Compound	Symmetry	System	Functional	Calculated smallest direct gap [eV]
YAuPb	F-43m	(110) surface, 4.8 Å film	GGA-PBEsol	0.454